formula, space group, system, theory, remark, result
quartz (SiO₂), P3₂21, "defect pair of a magnesium-on-silicon substitution and an interstitial fluorine atom, charge -2, spin 1/2, about C1 symmetry, nucleus: F with 1 Si at 1.77 Å and 1 Mg at 2.09 Å, part of the defect, 2.09 Å from the atom with the most spin", DD-PBE0 on HSE06 geometries, -, isotropic ¹⁹F hyperfine coupling constant 253 MHz; anisotropic hf coupling A_aniso of ¹⁹F (A∥ = A_iso + 2A_aniso) 189 MHz; Voronoi spin population of the atom 0.086 electrons
amorphous InGaZnO4, -, "O atom (bonded to 2 In, 1 Ga and 1 Zn at 1.91 to 2.60 Å), defect-free, quenched sample 7", DFT (r2SCAN), such values missed their lab check; a learned potential made the glass, C_Q(¹⁷O) -1.95 MHz; EFG tensor asymmetry 0.85
ligand-exchange pathway from GeCl₄ + Al(CH₃)₃ to GeCl₃CH₃ + Al(CH₃)₂Cl in the gas phase, -, -, PW6B95-D3(BJ)//ωB97X-D3(BJ), not checked against measurements, activation enthalpy at 298 K relative to the separated reactants on the singlet surface 39.1 kJ mol⁻¹
"thermal ALD of Mo on Mo(110) from MoO2Cl2, then H2O", -, "doses: 10 Pa for 2 s then 100 Pa for 10 s, with 5 s purges", a mean-field microkinetic model on RPBE//rev-vdW-DF2 (worse than guessing on published processes), "this model missed its lab check; saturation is unsure, as dense layers rebuild the surface; no growth of Mo; that may be false, as this functional puts deposition too far uphill", net Mo atom uptake per ALD cycle at 100 °C 0.00 atoms/nm²; net Mo atom uptake per ALD cycle at 200 °C 0.00 atoms/nm²
"RhSi(100) surface Rh vacancy (B20, Rh/Si-terminated)", -, "ideal cut, lowest-energy termination", RPBE, the same calculation in r2SCAN missed its lab check on pure metals' adatoms, "energy barrier to surface migration in the faster of two mutually perpendicular directions 1.93 eV; activation energy of diffusion, formation plus migration (along the faster of two perpendicular surface axes, stoichiometric crystal at 300 °C) 2.94 eV; E_m (slower of two perpendicular surface axes) 1.96 eV; activation energy of diffusion, formation plus migration (along the slower of two perpendicular surface axes, stoichiometric crystal at 300 °C) 2.98 eV"
TiN(100) + 11.2 Cl/nm² (adsorbed on the bare surface), -, 0.71 nm² cell, RPBE//r2SCAN+rVV10, "a rebuilt layer, which a real surface needn't reach", Φ 5.91 eV; work function change relative to the unmodified surface 3.28 eV
ZnF₂(110), -, "reaction ZnH2* → Zn vacancy + ZnH2(g) at a top Zn atom (originally bonded to 5 F), 1.65 nm² cell", r2SCAN+rVV10, not checked against measurements; a state may be metastable, E_des of the etch product 2.18 eV
the reaction MoO2Cl* → MoO2* + Cl* on Si-terminated Mo3Si(110), -, -, RPBE//rev-vdW-DF2, -, "E_TS − E_IS, with the adsorbed reactant as initial state 0.45 eV"
hydrogen-free a-SiOC containing 9 at.% carbon (Si₄₂C₁₀O₆₄ cell), -, "one CH4 molecule, at one cell's lowest site, centred 3.35 Å from the nearest atom of the undisturbed glass, closest contact H to O 3.01 Å", r2SCAN on r2SCAN+rVV10 geometries, not checked against measurements; the glass is a bond-switching model, energy of solution from the gas phase (negative if energetically favourable) -0.11 eV
hydrogen interstitial defect in amorphous In-Ga-Zn oxide of metal composition In:Ga:Zn = 2:3:1, -, -, DFT (r2SCAN), a learned potential made the glass; not checked against measurements; in r2SCAN it would probably ionise first at some sites, "std. dev. of the lowest single-hop energy barrier over sites, H migration among metal sites, charge state -1 0.39 eV"
an isolated pair of neutral Be and Se atoms, -, "lowest electronic state found, head-on collision, by centre-of-mass energy", scalar-relativistic LDA, not checked against measurements, distance of closest approach at 1000 eV 0.3182 Å; distance of closest approach at 3000 eV 0.1902 Å
dissociation of adsorbed CH₃CH₂CH₂CH into CH₃CH₂CH₂C* and H* on Al-terminated RuAl(100), -, -, rev-vdW-DF2, -, d(C–H) at the transition state for the bond being cleaved 1.95 Å; magnitude of the imaginary frequency at the transition state in the rigid-slab approximation 579 cm^-1; net atomic Bader charges summed over the adsorbate in the transition state -1.77 e; zero-point vibrational energy correction to the forward reaction barrier -0.15 eV
NiAl intermetallic, Pm3̄m, "free-standing (100) nanofilm (thickness 0.72 nm), 5 atomic layers, both faces Al-terminated, with 6.1 N atoms/nm² adsorbed in an ordered layer on the top face, 300 K, current along [010]", DFT (r2SCAN), not checked against measurements; for the clean film: a slightly lower magnetic state may exist, ballistic conductance relative to the clean film along the same crystal direction 0.628
polar orthorhombic (Pca21) Hf0.5Zr0.5O2 with Ga on 12.5% of the cation sites and compensating vacancies on 3.12% of the O sites, -, "(001) film at -2% biaxial strain, one quasi-random Hf14Zr14Ga4O62 cell, single domain, axis 1 the long one and 3 along the polarization as counted from fluorite", DFT (LDA), not checked against measurements, piezoelectric stress coefficient e33 -1.42 C m⁻²; piezoelectric stress coefficient e31 -0.83 C m⁻²; piezoelectric stress coefficient e32 -2.48 C m⁻²; piezoelectric stress coefficient e15 -0.08 C m⁻²; piezoelectric stress coefficient e24 0.92 C m⁻²
"aluminum and tantalum co-doped tetragonal-phase Hf₀.₅Zr₀.₅O₂ (P42/nmc), at 12.5% and 12.5% of cation sites, respectively", -, "stress-free, one quasi-random Hf12Zr12Al4Ta4O64 cell", DFT-PBEsol, "not checked against measurements; the tetragonal cell is distorted, and is tetragonal only on average", mean high-frequency relative permittivity 5.16
Ca₂Pd₂Ag intermetallic, Immm, "r2SCAN structure, axes a < b < c", hybrid DFT (HSE06), -, G/A (ballistic) across (001) 0.374 ×10¹⁵ S/m²; G/A (ballistic) across (100) 0.453 ×10¹⁵ S/m²; G/A (ballistic) across (010) 0.469 ×10¹⁵ S/m²; G/A (ballistic) across (110) 0.470 ×10¹⁵ S/m²; G/A (ballistic) across (101) 0.467 ×10¹⁵ S/m²; G/A (ballistic) across (011) 0.450 ×10¹⁵ S/m²